- Hf2FePdSb2 (space group I-42d): DFT-r2SCAN effective mass of electrons 0.91 m_0